Computed values

1. HfO2 in Pca21, vacancy of Hf, net spin 1 μB at charge -1 and 0 μB at charge -2: DFT-HSE06 (remark: such energies were too low in their lab check) vertical emission energy for radiative electron capture at charge state -1 2.59 eV, vertical photoionization energy for electron emission from charge state -2 5.65 eV, vertical emission energy for radiative capture of a hole by the defect in charge state -2 0.44 eV, E_abs for hole photoemission to the valence band from q = -1 (vertical) 3.50 eV